HfO2: polar orthorhombic HfO2 with 1 H added, in charge state +1, structure b92a80 was studied in PBEsol, where its energy relative to the starting structure equals -0.73 eV.

GaN: GaN with 4 H added, structure e535f4 was studied in PBEsol, where its energy relative to the starting structure equals -1.68 eV.

Within r2SCAN meta-GGA, SiC: 4H-SiC with 1 B and 1 N added, and 1 C removed, structure 15399e is found to have an energy relative to the starting structure of -3.89 eV.

Si: silicon with 1 F, 1 Sb and 1 Si added, structure 114e1d was studied in r2SCAN meta-GGA, where its energy relative to the starting structure equals -0.07 eV.

Within r2SCAN meta-GGA, Ru: the Ru(0001) surface with 4 Cl added, structure 0af9be is found to have an energy relative to the starting structure of -2.97 eV.

SiO2: α-quartz with 1 N and 1 O added, structure d92c02 was studied in PBEsol, where its energy relative to the starting structure equals -4.30 eV.